Computed values

With RPBE, we obtain for C_i at the Σ5 (310)[001] STGB in fcc Cu (0 K tensile test normal to the GB at fixed cross section, one C solute per 0.20 nm² of GB, bicrystal model with 40 sites, 3.6 Å smallest width and 12 Å GB spacing, elongation relative to the clean bicrystal, tension positive) a normal stress σ at a strain of 18% of 11.8 GPa, a normal stress σ at a strain of 18.75% of 8.8 GPa and a normal stress σ at a strain of 19.5% of 11.4 GPa.